Calculated properties

r²SCAN predicts that ScMnRh₂ (110) (space group Fm3̄m) (slab thickness = 8.7 Å) has a work function of 4.14 eV.